First-principles data

A neutral Ti vacancy in rhombohedral ScTiH4 [R-3m, #166] (24-atom cell) was studied in DFT-PBEsol, where its average outward movement of the atoms coordinating the defect site equals 0.063 Å and its largest displacement magnitude among host-lattice atoms equals 0.070 Å.
A neutral Zr vacancy in Zr2AlC MAX phase [P6_3/mmc, #194] (32-atom cell) was studied in DFT-r2SCAN, where its average outward movement of the atoms coordinating the defect site equals 0.148 Å and its largest displacement magnitude among host-lattice atoms equals 0.202 Å.
A neutral Cd vacancy in trigonal MgCdZnO3 [P3m1, #156] (24-atom cell) was studied in DFT-PBEsol, where its average outward movement of the atoms coordinating the defect site equals 0.093 Å and its largest displacement magnitude among host-lattice atoms equals 0.105 Å.
Within PBE+D3(BJ), a neutral Se vacancy (site 1 of 2) in gamma-GaSe [R3m] (28-atom cell) is found to have an average outward movement of the atoms coordinating the defect site of -0.321 Å and a largest displacement magnitude among host-lattice atoms of 0.375 Å.
Within DFT-PBEsol, a neutral Te vacancy in tetragonal ordered CdSe0.5Te0.5 [P-4m2, #115] (under +2% of biaxial strain in the (001) plane, 32-atom cell) is found to have an average outward movement of the atoms coordinating the defect site of -0.131 Å and a largest displacement magnitude among host-lattice atoms of 0.864 Å.
A neutral As vacancy in zinc blende GaAs [F-43m, #216] (32-atom cell) was studied in DFT-r2SCAN, where its average outward movement of the atoms coordinating the defect site equals -0.203 Å and its largest displacement magnitude among host-lattice atoms equals 0.203 Å.
Within DFT-PBEsol, a neutral Ag-on-Cr antisite in AgInCr4Se8 [F-43m] (28-atom cell) is found to have an average outward movement of the atoms coordinating the defect site of 0.138 Å and a largest displacement magnitude among host-lattice atoms of 0.216 Å.
A neutral Bi vacancy in tetragonal Bi2O2Se [I4/mmm, #139] (25-atom cell) was studied in DFT-PBEsol, where its average outward movement of the atoms coordinating the defect site equals 0.145 Å and its largest displacement magnitude among host-lattice atoms equals 0.147 Å.